Calculated properties

Q: What does HSE06 on r2SCAN geometries give for Ge on Si's site at the Frank partial of vacancy type in Si [Fd-3m] (Burgers vector 1/3⟨111⟩, line along ⟨110⟩, fault plane (111), core structure: 5/7 ring, with every atom fourfold, one defect per 15.4 Å of line) (remark: the same calculation in r2SCAN missed its lab check)?
A: The defect–dislocation binding energy at E_F = E_V + 0.17 eV, positive for attraction is 0.15 eV and the defect–dislocation binding energy at E_F = E_V + 0.92 eV, positive for attraction is 0.15 eV.

Task: estimate the HSE06 on r2SCAN geometries result for substitutional B on the Ga site at the Ga core of a Lomer dislocation in cubic gallium monoarsenide (GaAs) [F-43m] (Burgers vector 1/2⟨110⟩, line along ⟨110⟩, glide plane (001), core structure: 5/7 ring, one defect per 16.0 Å of line) (remark: the same calculation in r2SCAN missed its lab check in Si; the crystal between the cell's cores is strongly sheared).
Answer: segregation energy to the dislocation for charge state 0, sign chosen so that positive means attraction 1.13 eV

Task: estimate the HSE06 on r2SCAN geometries result for the In vacancy at the P core of the Lomer edge dislocation in InP [F-43m] (Burgers vector 1/2⟨110⟩, line along ⟨110⟩, glide plane (001), core structure: 5/7 ring, one defect per 16.7 Å of line) (remark: the same calculation in r2SCAN missed its lab check in Si; includes the potential of a charged line, which depends on the cell; the crystal between the cell's cores is strongly sheared; a neighbour fills the vacancy at the core or in the bulk).
Answer: segregation energy to the dislocation for charge state +1, sign chosen so that positive means attraction 2.28 eV

Q: What does r2SCAN meta-GGA give for substitutional Ta on the Si site at the C core of the basal 90° Shockley partial dislocation in hexagonal carborundum (SiC) [P6_3mc] (4H polytype, Burgers vector 1/3⟨1-100⟩, line along ⟨11-20⟩, glide plane (0001), core structure: glide set, with the single-period reconstruction, one defect per 12.3 Å of line) (remark: this method missed its lab check in Si)?
A: The binding energy to the dislocation (positive = attractive) for a mid-gap Fermi level, charge state 0 at the core and +1 in the bulk is 1.67 eV, the segregation energy to the dislocation for charge state +1, sign chosen so that positive means attraction is 1.34 eV and the segregation energy to the dislocation for charge state 0, sign chosen so that positive means attraction is 2.54 eV.

Q: What does dielectric-dependent r2SCAN hybrid on r2SCAN geometries give for Cd on Ga's site at the perfect basal screw dislocation in GaN [P63mc] (Burgers vector 1/3⟨11-20⟩, line along ⟨11-20⟩, core structure: shuffle set, in the middle of a six-membered ring, one defect per 12.7 Å of line) (remark: the same calculation in r2SCAN missed its lab check in Si)?
A: The segregation energy to the dislocation for charge state -1, sign chosen so that positive means attraction is 1.18 eV.

Q: What does GGA-PBEsol give for substitutional Os (Pt site) at the 1/2⟨110⟩ dislocation of 60° character in cubic platinum (Pt) [Fm-3m] (Burgers vector 1/2⟨110⟩, line along ⟨110⟩, glide plane (111), one defect per 8.3 Å of line) (remark: the same calculation in r2SCAN missed its lab check in other metals; only the best place tried, as it's hardly bound or is repelled)?
A: The segregation energy to the dislocation, sign chosen so that positive means attraction is -0.01 eV.

Task: estimate the HSE06 on r2SCAN geometries result for Al substituting for C at the Lomer dislocation in cubic carbon (C) [Fd-3m] (Burgers vector 1/2⟨110⟩, line along ⟨110⟩, glide plane (001), core structure: 5/7 ring, one defect per 10.1 Å of line) (remark: the same calculation in r2SCAN missed its lab check in Si; the crystal between the cell's cores is strongly sheared).
Answer: segregation energy to the dislocation for charge state -1, sign chosen so that positive means attraction 6.09 eV and segregation energy to the dislocation for charge state 0, sign chosen so that positive means attraction 6.19 eV

Q: What does r2SCAN meta-GGA give for Si on P's site at the Ga core of the 30° Shockley partial in GaP [F-43m] (Burgers vector 1/6⟨112⟩, line along ⟨110⟩, glide plane (111), core structure: glide set, with its core atoms paired along the line, one defect per 15.4 Å of line) (remark: this method missed its lab check in Si)?
A: The segregation energy to the dislocation for charge state 0, sign chosen so that positive means attraction is 0.60 eV.

Task: estimate the dielectric-dependent r2SCAN hybrid on r2SCAN geometries result for substitutional Cd on the Ga site at the Sb-core 30° Shockley partial in cubic gallium(III) antimonide (GaSb) [F-43m] (Burgers vector 1/6⟨112⟩, line along ⟨110⟩, glide plane (111), core structure: glide set, with its core atoms paired along the line, one defect per 17.3 Å of line) (remark: the same calculation in r2SCAN missed its lab check in Si; includes the potential of a charged line, which depends on the cell; an electronic state is unsure).
Answer: segregation energy to the dislocation for charge state -1, sign chosen so that positive means attraction 0.43 eV